DFT results

uncovered (0001) face of cobalt, O atom (bonded to 3 Co of the surface) of reacted SOCl2 (split into S (on Co), O (on Co) and 2 × Cl (on Co)), surface coverage 1.19 nm⁻² by RPBE ΔSCF on r²SCAN+rVV10 geometries (remark: not checked against measurements; other products may be lower) => O 1s binding energy shift relative to O bonded to S in gas-phase SOCl2 (work function of the adsorbate-free surface added) -4.79 eV
bare SnO2 rutile (110) surface, O atom (in C5HF6O2; bonded to C, and to Sn of the surface; one of 2 alike) of reacted hexafluoroacetylacetone (enol) (split into C5HF6O2 (on Sn) and H (on O)), surface coverage 0.78 nm⁻² by PBEsol ΔSCF on r²SCAN+rVV10 geometries (remark: not checked against measurements; other products may be lower) => ΔEB(O 1s) vs. O bonded to C in gas-phase Hhfac -0.89 eV
rutile TiO2, point defect Mo_Ti, charge +2, atom: O with 1 Mo at 1.84 Å and 2 Ti at 2.10 to 2.12 Å, 1.8 Å from the defect by r²SCAN ΔSCF (remark: such values missed their lab check) => binding-energy shift of the O 1s photoemission peak from its position in the defect-free material 0.58 eV, O 1s BE shift due to initial-state effects, relative to the perfect lattice 0.74 eV, final-state relaxation contribution to the O 1s BE shift from the perfect-lattice value -0.16 eV
amorphous In2O3, O atom (of a hydroxyl; neighbours In at 2.14 Å (which has 5 O), In at 2.27 Å (6 O), In at 2.42 Å (6 O); H at 1.015 Å; 1.02 Å from the defect) at interstitial H (charge +1; as a hydroxyl; nearest metals In at 2.5 Å, In at 2.6 Å, In at 2.7 Å, In at 2.8 Å and In at 2.9 Å) by r²SCAN ΔSCF (remark: a learned potential made the glass; without the cell's charged background, about 0.2 eV higher per unit of positive charge) => ΔEB(O 1s) with respect to the pristine-film O average 1.69 eV
amorphous SiO2 capped with amorphous HfO2, O atom (bonded to 3 Hf at 1.99 to 2.07 Å; 3.7 Å from the defect's centre; 3.3 Å into the amorphous HfO2 from the other interface) at an O vacancy (charge 0; 5.5 Å into the amorphous HfO2 from the interface) in a stack by HSE06 ΔSCF (remark: atoms' shifts narrowly missed their lab check; one small model of the interface) => O 1s XPS peak shift toward higher binding energy from the average position inside the amorphous HfO2 before the defect is introduced -0.39 eV
pristine Cu2O(111), O atom (bonded to H and C; donating an H bond to O) of intact adsorbed hexafluoroacetylacetone (enol), surface coverage 0.81 nm⁻² by r²SCAN ΔSCF on r²SCAN+rVV10 geometries (remark: not checked against measurements; another termination may be more stable; the surface is metastable, as it has a lower form; includes a rearrangement of the slab; at best metastable, as a reacted form is lower) => ΔEB O 1s vs. gas-phase Hhfac O bonded to H and C -2.78 eV, initial-state part of the O 1s shift (relative to O bonded to H and C in gaseous Hhfac) -1.32 eV, final-state (screening) part of the O 1s shift (relative to O bonded to H and C in gaseous Hhfac) -1.46 eV
bixbyite Y2O3, O_i-Al_Y associate, charge 0, on the Y site with 6 O at 2.25 to 2.33 Å, atom: O with 1 O at 1.49 Å, 1 Al at 1.92 Å and 2 Y at 2.46 to 2.61 Å, part of the defect by r²SCAN ΔSCF (remark: such values missed their lab check) => binding-energy shift of the O 1s photoemission peak from its position in the defect-free material 2.70 eV, O 1s BE shift due to initial-state effects, relative to the perfect lattice 2.47 eV, final-state relaxation contribution to the O 1s BE shift from the perfect-lattice value 0.23 eV
a-InGaZnO (In:Ga:Zn = 1:1:4), O atom (neighbours Zn at 1.95 Å (which has 4 O), Zn at 2.04 Å (3 O), Zn at 2.05 Å (4 O), In at 2.14 Å (5 O); 2.53 Å from the defect) at an O vacancy holding one H (charge +1; as H on metal; the missing O was bonded to 1 In and 3 Zn; nearest metals Zn at 1.8 Å, Zn at 1.8 Å, Zn at 2.0 Å, In at 2.4 Å and Ga at 3.6 Å) by LAK ΔSCF on r²SCAN geometries (remark: not checked against measurements; a learned potential made the glass; without the cell's charged background, about 0.2 eV higher per unit of positive charge) => ΔEB(O 1s) with respect to the pristine-film O average 0.29 eV
amorphous Ga2O3, O atom (of a hydroxyl; neighbours Ga at 1.99 Å (which has 5 O), Ga at 2.04 Å (5 O), Ga at 2.04 Å (5 O); H at 1.011 Å; 1.01 Å from the defect) at interstitial H (charge -1; as a hydroxyl; nearest metals Ga at 2.4 Å, Ga at 2.5 Å, Ga at 2.6 Å, Ga at 2.6 Å and Ga at 2.9 Å) by r²SCAN ΔSCF (remark: a learned potential made the glass; metals trap two of the electrons; includes a lasting rearrangement of the glass; without the cell's charged background, about 0.2 eV higher per unit of positive charge) => ΔEB(O 1s) with respect to the pristine-film O average 0.18 eV
hydroxyl-terminated hexagonal La2O3(0001) with a surface OH density of 10.0 nm⁻², O atom (bonded to H and C, and to La of the surface; donating an H bond to O) of intact adsorbed HCOOH, surface coverage 0.83 nm⁻² by r²SCAN ΔSCF on r²SCAN+rVV10 geometries (remark: its lab check passed, but had no case like this; one of several forms of this termination; the surface is metastable, as it has a lower form; the substrate's O line converged slowly; at best metastable, as a reacted form is lower; a bond of the surface opens; a little less sure, as it converged slowly) => binding energy offset of the oxygen 1s photoemission peak from the substrate's own peak 3.88 eV, relaxation contribution to the O 1s chemical shift with respect to the substrate peak 1.63 eV
HfO2(-111) (monoclinic, hydroxylated, 2.3 terminal OH + 2.3 bridging OH + 2.3 H2O per nm²), O atom (bonded to H and C; accepting an H bond from O, donating an H bond to O) of intact adsorbed hexafluoroacetylacetone (enol), surface coverage 0.76 nm⁻² by PBEsol ΔSCF on r²SCAN+rVV10 geometries (remark: not checked against measurements; at best metastable, as a reacted form is lower; a bond of the surface opens) => ΔEB O 1s vs. gas-phase Hhfac O bonded to H and C -2.82 eV
a-InGaZnO (In:Ga:Zn = 4:1:1), O atom (neighbours Ga at 1.91 Å (which has 3 O), Zn at 2.06 Å (4 O), In at 2.11 Å (5 O), In at 2.34 Å (6 O); 3.21 Å from the defect) at interstitial H (charge -1; as H on metal; nearest metals Ga at 1.6 Å, Zn at 1.8 Å, In at 2.5 Å, Zn at 2.7 Å and Ga at 3.1 Å) by HSE06 ΔSCF on r²SCAN geometries (remark: not checked against measurements; a learned potential made the glass; usually not the lowest form at this charge; includes a lasting rearrangement of the glass; without the cell's charged background, about 0.2 eV higher per unit of positive charge) => ΔEB(O 1s) with respect to the pristine-film O average 0.36 eV
a-InGaZnO (In:Ga:Zn = 2:1:2), O atom (of a hydroxyl; neighbours Zn at 2.07 Å (which has 4 O), In at 2.13 Å (6 O), In at 2.19 Å (5 O); H at 0.998 Å; 1.0 Å from the defect) at interstitial H (charge +1; as a hydroxyl; nearest metals Zn at 2.4 Å, Zn at 2.4 Å, In at 2.5 Å, In at 2.6 Å and Ga at 2.7 Å) by LAK ΔSCF on r²SCAN geometries (remark: a learned potential made the glass; without the cell's charged background, about 0.2 eV higher per unit of positive charge) => ΔEB(O 1s) with respect to the pristine-film O average 1.76 eV
alpha-quartz SiO2 [P3221], Ga on Si's site next to interstitial Cu, charge 0, atom: O with 1 Si at 1.61 Å, 1 Ga at 1.87 Å and 1 Cu at 2.01 Å, 1.9 Å from the defect by r²SCAN ΔSCF (remark: such values missed their lab check) => binding-energy shift of the O 1s photoemission peak from its position in the defect-free material -0.74 eV, O 1s BE shift due to initial-state effects, relative to the perfect lattice -0.10 eV, final-state relaxation contribution to the O 1s BE shift from the perfect-lattice value -0.64 eV
amorphous Al2O3 capped with amorphous ZrO2, O atom (bonded to 3 Zr at 2.05 to 2.11 Å; 2.3 Å from the defect's centre; 1.6 Å into the amorphous ZrO2 from the interface) at an O vacancy (charge -1; spin moment 1 μB; 1.9 Å into the amorphous ZrO2 from the interface) in a stack by PBEsol ΔSCF on HSE06 geometries (remark: atoms' shifts narrowly missed their lab check; one small model of the interface; the mean of any spin-split line) => O 1s BE shift vs. the same atom without the defect -0.24 eV
a-HfO2 between two TiN(001) contacts, O atom (bonded to 3 Hf at 2.01 to 2.20 Å; 3.1 Å from the defect's centre; 4.3 Å into the amorphous HfO2 from the electrode's outer plane) at interstitial N (2.2 Å into the amorphous HfO2 from the electrode's outer plane) in a stack by r²SCAN ΔSCF (remark: atoms' shifts narrowly missed their lab check; one small model of the interface; the stack has a lower, rebuilt form; includes a wider rearrangement of the stack; the shift's zero is unsure by a few tenths of an eV) => O 1s XPS peak shift toward higher binding energy relative to the mean line of defect-free a-HfO2 at 3–5.5 Å from the metal -0.93 eV
amorphous La2O3 on amorphous HfO2, O atom (bonded to 3 La at 2.29 to 2.57 Å; 2.2 Å from the defect's centre; 5.2 Å into the amorphous La2O3 from the interface) at an O vacancy (charge +2; 3.5 Å into the amorphous La2O3 from the interface) in a stack by HSE06 ΔSCF (remark: atoms' shifts narrowly missed their lab check; one small model of the interface; includes a wider rearrangement of the stack) => O 1s BE shift vs. the same atom without the defect 0.25 eV
a-InGaZnO (In:Ga:Zn = 2:3:1), O atom (neighbours In at 2.08 Å (which has 4 O), In at 2.10 Å (6 O), In at 2.15 Å (5 O); 2.6 Å from the defect) at an O vacancy holding two H (charge 0; as two H on metals; the missing O was bonded to 2 In and 2 Ga; nearest metals Ga at 2.2 Å, In at 2.3 Å, In at 2.4 Å, Ga at 2.5 Å and In at 3.4 Å) by HSE06 ΔSCF on r²SCAN geometries (remark: not checked against measurements; a learned potential made the glass) => ΔEB(O 1s) with respect to the pristine-film O average -1.16 eV
amorphous HfO2 on amorphous InGa3Zn2O8, O atom (bonded to 1 H at 1.00 Å, 1 Ga at 1.88 Å and 1 In at 2.12 Å; bonded to the added H; 2.5 Å into the amorphous InGa3Zn2O8 from the interface) at a Ga vacancy with added 2 H (charge -1; 2.9 Å into the amorphous InGa3Zn2O8 from the interface) in a stack by HSE06 ΔSCF (remark: atoms' shifts narrowly missed their lab check; one small model of the interface; includes a wider rearrangement of the stack) => O 1s XPS peak shift toward higher binding energy from the average position inside the amorphous InGa3Zn2O8 before the defect is introduced 0.81 eV
4H-SiC [P63mc], interstitial C next to interstitial O, 4H polytype, charge -2, on the C site with 4 Si at 1.88 to 1.90 Å, atom: O with 1 C at 1.44 Å and 3 Si at 1.86 to 2.01 Å, part of the defect by PBEsol ΔSCF on r²SCAN geometries (remark: such values missed their lab check) => O 1s BE shift referenced to the oxygen-on-carbon defect with charge +2 -3.46 eV
amorphous In-Zn-O with In:Zn = 2:1, O atom (neighbours Zn at 1.97 Å (which has 4 O), Zn at 2.02 Å (5 O), In at 2.13 Å (6 O), In at 2.17 Å (6 O)), undefected host, quenched structure no. 5 by HSE06 ΔSCF on r²SCAN geometries (remark: not checked against measurements; a learned potential made the glass) => ΔEB(O 1s) with respect to the pristine-film O average 0.21 eV
amorphous In-Ga-Zn oxide (In:Ga:Zn = 3:2:1), O atom (neighbours Ga at 1.88 Å (which has 5 O), In at 2.08 Å (5 O), In at 2.10 Å (6 O)), defect-free, quenched sample 8 by HSE06 ΔSCF on r²SCAN geometries (remark: not checked against measurements; a learned potential made the glass) => ΔEB(O 1s) with respect to the pristine-film O average -0.48 eV
clean Si(111)-(2×2) adatom–rest-atom surface, O atom (bonded to H and C) of intact adsorbed acetic acid, surface coverage 0.65 nm⁻² by PBEsol ΔSCF on r²SCAN+rVV10 geometries (remark: not checked against measurements; the real surface's full reconstruction is left out; at best metastable, as a reacted form is lower; a bond of the surface opens) => ΔBE(O 1s) vs. O bonded to H and C in AcOH(g) -2.45 eV
HfZrO4 [Pc], Al on Hf's site next to Si on Hf's site, polar orthorhombic phase, Hf and Zr in alternate (001) planes, charge -1, atom: O with 1 Si at 1.66 Å, 1 Al at 1.88 Å and 1 Zr at 2.28 Å, 1.7 Å from the defect by r²SCAN ΔSCF (remark: such values missed their lab check) => O 1s XPS chemical shift vs. the equivalent site in the defect-free crystal 0.88 eV, O 1s binding energy minus its site-averaged value in the defect-free lattice 0.66 eV, O 1s initial-state CLS vs. the equivalent site in defect-free bulk 0.25 eV, core-hole screening component of the oxygen 1s XPS chemical shift vs. the same crystallographic site in the defect-free crystal 0.63 eV
amorphous In-Ga-O with In:Ga = 1:5, O atom (neighbours Ga at 1.89 Å (which has 4 O), Ga at 1.93 Å (5 O), In at 2.25 Å (6 O), Ga at 2.26 Å (5 O)), undefected host, quenched structure no. 6 by HSE06 ΔSCF on r²SCAN geometries (remark: not checked against measurements; a learned potential made the glass) => ΔEB(O 1s) with respect to the pristine-film O average 0.42 eV
clean Ge(100)-p(2×2) with buckled dimers, O atom (bonded to 2 H, and to Ge of the surface) of intact adsorbed H2O, surface coverage 0.78 nm⁻² by r²SCAN ΔSCF on r²SCAN+rVV10 geometries (remark: not checked against measurements) => XPS chemical shift of O 1s vs. O bonded to 2 H in H2O(g) -0.80 eV, O 1s initial-state shift vs. O bound to 2 H in H2O(g) 2.71 eV, final-state component ΔE_final of the O 1s shift from O bonded to 2 H in H2O gas -3.51 eV
a-InGaZnO (In:Ga:Zn = 2:1:3), O atom (neighbours Ga at 1.81 Å (which has 3 O), Ga at 1.88 Å (5 O), In at 2.12 Å (5 O); 2.1 Å from the defect) at an O vacancy with one H 3.6 Å away (charge -1; as H on metal; the missing O was bonded to 1 In, 2 Ga and 1 Zn; the metals nearest to the vacant site are Ga at 1.3 Å, In at 1.7 Å, Zn at 2.7 Å, Ga at 3.1 Å and Zn at 3.3 Å) by r²SCAN ΔSCF (remark: not checked against measurements; a learned potential made the glass; metals trap two of the electrons, and in HSE06 such forms are almost never as stable as charge +1; without the cell's charged background, about 0.2 eV higher per unit of positive charge) => ΔEB(O 1s) with respect to the pristine-film O average -0.18 eV
uncovered (111) face of copper, O atom (bonded to C and Si, and to Cu of the surface) of intact adsorbed SiPh(OMe)3, surface coverage 0.67 nm⁻² by RPBE ΔSCF on r²SCAN+rVV10 geometries (remark: not checked against measurements) => core-level O 1s binding-energy shift (relative to O bonded to C and Si in gaseous SiPh(OMe)3, after adding the adsorbate-free surface's work function) -0.35 eV
GeO2/Ge(110), O atom (bonded to 2 Ge at 1.74 to 1.77 Å with an angle of 132°; 3.3 Å from the defect's centre; 0.6 Å into the amorphous GeO2 from the interface) at a Ge dangling bond (backed by three Ge) (charge 0; spin moment 1 μB; 0.9 Å into the Ge from the interface) in a stack by HSE06 ΔSCF (remark: atoms' shifts narrowly missed their lab check; one small model of the interface; the mean of any spin-split line) => O 1s XPS peak shift toward higher binding energy from the average position inside the amorphous GeO2 before the defect is introduced -1.09 eV
amorphous SiO2 on amorphous InGaZnO4, O atom (bonded to 1 H at 0.97 Å, 1 Si at 1.67 Å and 1 Zn at 2.05 Å; bonded to the added H; at the interface) at interstitial H (charge +1; 0.6 Å into the amorphous SiO2 from the interface) in a stack by HSE06 ΔSCF (remark: atoms' shifts narrowly missed their lab check; one small model of the interface) => O 1s XPS peak shift toward higher binding energy from the average position inside the amorphous InGaZnO4 before the defect is introduced 3.69 eV
SiO2 over Si3N4, added O atom (bonded to 2 Si at 1.61 to 1.79 Å with an angle of 148°; 2.6 Å into the amorphous Si3N4 from the interface) at interstitial O (charge -2; 2.6 Å into the amorphous Si3N4 from the interface) in a stack by PBEsol ΔSCF on HSE06 geometries (remark: atoms' shifts narrowly missed their lab check; one small model of the interface; includes this model's interface dipole) => O 1s XPS peak shift toward higher binding energy from the average position inside the amorphous SiO2 before the defect is introduced -2.61 eV, initial-state contribution to the O 1s core-level shift relative to the mean line position inside defect-free amorphous SiO2 -1.65 eV, screening contribution to the O 1s binding-energy shift with respect to the average inside the a-SiO2 without the defect -0.96 eV
amorphous Ga-Zn-O with Ga:Zn = 1:1, O atom (neighbours Ga at 1.83 Å (which has 4 O), Zn at 1.96 Å (4 O), Zn at 2.10 Å (5 O), Zn at 2.19 Å (3 O); 2.8 Å from the defect) at interstitial H (charge -1; as H on metal; nearest metals Zn at 1.6 Å, Zn at 1.6 Å, Ga at 2.7 Å, Ga at 3.0 Å and Ga at 3.4 Å) by HSE06 ΔSCF on r²SCAN geometries (remark: not checked against measurements; a learned potential made the glass; usually not the lowest form at this charge; includes a lasting rearrangement of the glass; without the cell's charged background, about 0.2 eV higher per unit of positive charge) => ΔEB(O 1s) with respect to the pristine-film O average 0.22 eV